When a Cl(Se) center in ordered Sn0.5Si0.5SSe (C2) (doped with 10% chlorine) is calculated with PBEsol, the lattice parameter a is 8.170 Å, the unit-cell edge length b is 9.371 Å, the c-axis lattice parameter is 5.672 Å, the mean dopant–neighbour distance over the 2 closest atoms is 2.579 Å and the volumetric strain based on volume per atom is 1.579 %.
When the (110) surface of antifluorite Mg2Sn (Fm-3m) (9.5 Å film) is calculated with PBEsol, the nearest-neighbor distance averaged over all atoms is 2.881 Å, the separation of the film's two opposite outermost atomic planes is 7.377 Å and the shortest interatomic distance is 2.851 Å.